Calculated properties

1. dissociation of adsorbed acac into adsorbed CH₃C(O)CHC(CH₂)O and H on Ru(0001), acac: acetylacetonate: harmonic transition-state theory on RPBE//rev-vdW-DF2 log10(kf/s⁻¹) at 200 °C 11.0, log10(kf/s⁻¹) at 300 °C 11.4, log10(kf/s⁻¹) at 400 °C 11.7, log10 kb (s⁻¹ per site, unit coverages) at 300 °C 6.7